DFT results

CuAlSeS [I212121], (101) surface, ending in S over Al, from the bulk band edges by HSE => E_vac − E_CBM 3.8 eV
Fe2TiO5 [C2/c], (100) surface, ending in O over Fe, O and TiO, from the bulk band edges by HSE => E_vac − E_CBM 4.1 eV
CaScO(BO3) [Pnma], (210) surface, ending in 3 O over OB, from the bulk band edges by r²SCAN => E_vac − E_CBM 1.2 eV
NbVO4(110) surface [I4_1md], outermost layer 2 O, subsurface NbV, from the bulk band edges by HSE => E_vac − E_CBM 4.9 eV
Ba2LaAlTe5 [Cmc21], (100) surface, ending in Ba2LaAlTe5 over Ba2LaAlTe5, from the bulk band edges by HSE => E_vac − E_CBM 3.3 eV
C14H20CoCuN4O12(100) surface [P-1], outermost layer O, subsurface H and HO, from the bulk band edges by r2SCAN+rVV10 => E_vac − E_CBM 4.0 eV
β-LaSc3(BO3)4(11-23) surface, outermost layer 2 O, subsurface B, half a layer of Sc, half a layer of O, half a layer of O, Sc, half a layer of B, O, half a layer of O and O, from the bulk band edges by r²SCAN => E_vac − E_CBM 1.8 eV
InCr5Se8(40-1) surface [Cm], outermost layer Se, subsurface Cr, Se, 2 Se, Cr and In, from the bulk band edges by HSE => E_vac − E_CBM 5.0 eV
Cs2B12H12(331) surface [Fm-3], outermost layer H, subsurface half a layer of H, BH (out of B2H), H (out of BH), B (out of BH), B (out of B2H), B, CsH, half a layer of H, B, B, H and B, from the bulk band edges by HSE => E_vac − E_CBM 1.3 eV
AgBSe2(102) surface [I-42d], outermost layer Se, subsurface Ag2B2Se2, from the bulk band edges by HSE => E_vac − E_CBM 3.2 eV
C6H12N2O6P2Zn2(001) surface [P2_1/c], outermost layer Zn, subsurface O, from the bulk band edges by HSE => E_vac − E_CBM 1.1 eV
AgNiF3 [Cmcm], (001) surface, ending in AgF over F, from the bulk band edges by r2SCAN+U => E_vac − E_CBM 4.1 eV